We ran r²SCAN ΔSCF on r²SCAN+rVV10 geometries on a surface W atom (bonded to O and 10 W, and to O of the adsorbate; 1.0 Å below the adsorbate-free surface's top heavy atom; one of 2 alike) beside the adsorbed product of the step MoO2Cl2 → MoO2Cl* + Cl* on W(110), with half a layer of O in threefold hollows (2×1) (coverage 0.88 per nm²) (remark: its lab check passed, but had no case like this; the product may have lower forms) and found that its binding energy of the W 4f7/2 photoemission line (zero at the Fermi level, calibrated using one measured line) is 31.80 eV, its ΔBE(W 4f7/2) vs. the substrate peak is 0.41 eV, its initial-state component of the W 4f7/2 binding energy shift with respect to the substrate line is 0.56 eV and its final-state component of the W 4f7/2 CLS (referenced to the substrate line) is -0.15 eV.